We ran HSE12 on Ca2PdAu (space group No. 123) and found that its density of states within about 0.4 eV of the Fermi level is 0.355 states/eV per atom.
We ran SOGGA on the (010) face of ordered Zr0.6Ti0.4N (space group No. 71) (4.4 Å film) (remark: doubtful: it includes the strain energy of another functional's geometry) and found that its surface energy is 1.65 J/m2.
We ran HSE06 on a neutral Al-on-Ga antisite (site 2 of 3) in Ga6AlAs7 (space group No. 5) (56-atom cell) and found that its calculated widest gap near the Fermi level is 1.617 eV and its calculated gap between filled and empty levels is 1.617 eV.
When the (110) face of Ca2GaSi (space group No. 38) (8.9 Å film) is calculated with MACE-MPA-0 (machine-learned potential), the surface energy is 0.73 J/m2.